First-principles data

[r²SCAN molecular dynamics] amorphous SiO2 with 4.1 Si-CH3 per nm², recoil ejection of CH3 from the surface, kick along the outward normal to the group CH3 as a whole, which has 1 C-Si bond to the surface and whose C lies 0.82 Å below the highest atom, 1.45 nm² cell at 0 K (remark: not checked against measurements; a learned potential made the glass): outward E_kin of CH3 after escape (estimate for 4.993 eV recoil) = 0.19 eV, outward E_kin of CH3 after escape (estimate for 6.502 eV recoil) = 1.81 eV